Simulation summary

clean Mo(110), intact adsorbed SiMe3(NEt2), coverage 0.89 × 10¹⁴ cm⁻² by r2SCAN on r2SCAN+rVV10 geometries -> work function after adsorption 3.22 eV
the reaction AlH3(N(CH3)3)* → AlH3* + N(CH3)3* on Al/Ni-terminated NiAl(110) precovered with 8.5 CO per nm², 0.94 nm² cell by RPBE//rev-vdW-DF2 (remark: only an estimate, as no saddle converged; the clean surface's value is doubtful) -> transition-state energy relative to that on the clean surface, both referenced to the gas phase 1.87 eV
Ge-substituted wurtzite GaN (cation-site fraction 18.8%) with compensating cation vacancies (cation-site fraction 6.25%), fully relaxed, one Ga₃₆Ge₉N₄₈ SQS, uniform switching through the layered hexagonal (P6_3/mmc) structure by HSE06 on r2SCAN+rVV10 geometries -> calculated band-gap energy (at the transition state) 2.45 eV
2H-aluminum nitride, Pd_Al, neutral charge state, spin moment 3 μ_B, orientationally averaged by r2SCAN + T-matrix and Boltzmann transport (remark: this method missed its lab check; leaves out scattering by the defect's spin or reorientation) -> defect concentration giving Δκ_L/κ_L,0 = −10% at 300 K 2.3e+18 cm⁻³, defect concentration giving Δκ_L/κ_L,0 = −50% at 300 K 5.3e+19 cm⁻³